[hybrid DFT (HSE06)] trivalent silicon center (three Si-Si back bonds) plus added hydrogen near the (001) Si/SiO₂ boundary, 0.8 Å on the silicon side of interface no. 2 (remark: one site in one model; shallow levels aren't counted; a lower structure may be missing): q for all E_F within the Si band gap = 0.00 e